According to r²SCAN+rVV10 with HSE06 band edges, the GaN(10−10)/Pt₃Sn(111) interface has an electron barrier height of 1.73 eV.
According to r²SCAN+rVV10 with HSE06 band edges, I41/amd Sn(100) on C2/m Ga2O3(100) (remark: this method failed a lab check: a barrier's change between two metals on one substrate) has an electron barrier height of 0.15 eV and a hole barrier height of 4.02 eV.
According to r²SCAN+rVV10 with HSE06 band edges, a LiGa(111) contact to cubic GeTe(111) (remark: this method failed a lab check: a barrier's change between two metals on one substrate) has an electron barrier height of 0.64 eV and a hole barrier height of -0.36 eV.
According to r²SCAN+rVV10 with HSE06 band edges, the InTaO₄(010)/Mo(110) interface has an electron barrier height of 1.07 eV.
At the r²SCAN with HSE06 band edges level, the Mo₅Si₃–Si(111) interface, with Zn segregated at the interface (remark: this method failed its lab check) shows an electron barrier height of 0.68 eV and a hole barrier height of 0.44 eV.
According to r²SCAN with hybrid band edges, the amorphous Al₂Zn₂O₅–4H-SiC interface (remark: a learned potential made the glass; this method failed a lab check: barrier for electrons) has an electron tunneling barrier of -0.526 eV.
At the r²SCAN with HSE06 band edges level, the VPd₃–BAs(001) interface (remark: this method failed its lab check) shows an electron barrier height of 1.43 eV and a hole barrier height of 0.33 eV.
At the r²SCAN with hybrid band edges level, the amorphous Y₀.₉La₀.₁O₁.₅–4H-SiC interface (remark: a learned potential made the glass; this method failed a lab check: barrier for electrons) shows an electron tunneling barrier of -0.086 eV.
At the r²SCAN with HSE06 band edges level, the Er₃Si₅–4H-SiC(0001) interface (remark: this method failed its lab check; 4f levels left out) shows an electron barrier height of 1.70 eV and a hole barrier height of 1.43 eV.
At the r²SCAN+rVV10 with HSE06 band edges level, the Ir(111)/1L-WSi₂N₄ contact (remark: this method failed a lab check: a barrier's change between two contacts, against spectra) shows an electron barrier height of 1.805 eV and a hole barrier height of 0.889 eV.
According to r²SCAN with HSE06 band edges, the La–ZnSe(001) interface (remark: this method failed a lab check: a barrier's change between two contacts on one III–V crystal; this method failed a lab check: a barrier's change between two nitrides or other such compounds on Si or Ge) has an electron barrier height of 0.39 eV and a hole barrier height of 1.90 eV.
According to r²SCAN+rVV10 with HSE06 band edges, a TaNi₂(001) contact to LaCuO₂(01-12) (remark: this method failed a lab check: a barrier's change between two metals on one substrate) has an electron barrier height of 1.87 eV and a hole barrier height of 1.95 eV.
At the r²SCAN with hybrid band edges level, the amorphous Sc₀.₆Ta₀.₄O₁.₉–4H-SiC interface (remark: a learned potential made the glass; this method failed a lab check: barrier for electrons) shows an electron tunneling barrier of 0.576 eV.
At the r²SCAN with HSE06 band edges level, the V–c-BN(001) interface (remark: this method failed its lab check) shows an electron barrier height of 2.87 eV and a hole barrier height of 2.91 eV.
According to r²SCAN with HSE06 band edges, the Hf₅Sn₃–AlGaN₂(000-1) interface (remark: this method failed its lab check) has an electron barrier height of 1.67 eV and a hole barrier height of 2.51 eV.
According to r²SCAN with HSE06 band edges, the Mo₃Si–O-terminated diamond(110) interface (remark: this method failed its lab check) has an electron barrier height of 2.94 eV and a hole barrier height of 2.36 eV.
At the r²SCAN with HSE06 band edges level, the Tl–6H-SiC(000-1) interface (remark: this method failed its lab check) shows an electron barrier height of 1.90 eV and a hole barrier height of 1.01 eV.
At the r²SCAN with HSE06 band edges level, Er5Si3 on Si(001), with segregated Cl (remark: this method failed its lab check; 4f levels left out) shows an electron barrier height of 0.19 eV and a hole barrier height of 0.93 eV.
According to r²SCAN with HSE06 band edges, the YGa₂–O-terminated diamond(001) interface (remark: this method failed its lab check) has an electron barrier height of 4.03 eV and a hole barrier height of 1.27 eV.
At the r²SCAN with HSE06 band edges level, Os on ZnSe(001) (remark: this method failed a lab check: a barrier's change between two contacts on one III–V crystal; this method failed a lab check: a barrier's change between two nitrides or other such compounds on Si or Ge) shows an electron barrier height of 1.64 eV and a hole barrier height of 0.65 eV.
At the r²SCAN+rVV10 with HSE06 band edges level, a TiSi(001) contact to In₂Si₂O₇(110) (remark: this method failed a lab check: a barrier's change between two metals on one substrate) shows an electron barrier height of 0.54 eV and a hole barrier height of 4.23 eV.
According to HSE06, the interface of NiSi2(111) on Si(111), type B (remark: an idealized interface; the same calculation in r2SCAN failed its lab check) has a barrier height for electrons (Φ_B,n) of 0.87 eV and a hole Schottky barrier height of 0.28 eV.
At the r²SCAN+rVV10 with HSE06 band edges level, a Zr₂InN(0001) contact to Zn₂SnO₄(010) [spinel (110)] (remark: this method failed a lab check: a barrier's change between two metals on one substrate) shows an electron barrier height of -0.15 eV and a hole barrier height of 2.97 eV.
According to r²SCAN+rVV10 with HSE06 band edges, a SrTl(111) contact to NdBO₃(011) (remark: this method failed a lab check: a barrier's change between two metals on one substrate; 4f levels left out) has an electron barrier height of 1.41 eV and a hole barrier height of 5.02 eV.